At the hybrid DFT (HSE06) level, the (010) orthorhombic Ga$_2$AsSb surface (Pmn2$_1$) (t$_{film}$ = 16.7 Å) shows a specific surface energy of 0.52 J/m².
At the DFT (PBEsol) level, the (010) orthorhombic ZrPtGe surface (Pnma) (t$_{film}$ = 4.0 Å) shows a specific surface energy of 1.92 J/m².
At the DFT (PBEsol) level, the (100) surface of CoPt4Ni4 (I4/mmm) (15.8 Å film) shows a specific surface energy of 2.51 J/m².
According to optB88-vdW, the (10-10) surface of Ca3RhGa3Ge2 (P-62m) (11.9 Å film) (remark: doubtful: it includes the strain energy of another functional's geometry) has a specific surface energy of 1.03 J/m².